Simulation summary

Calculations on La2MnGaO6 [R-3] with CHGNet 0.3.0 (machine-learned potential) (remark: doubtful: the cell and its end members may not have kept one structure) yield an energy of mixing ΔE_mix (reference states: LaGaO3 and LaMnO3, both in space group R-3c) of 10.64 meV/atom.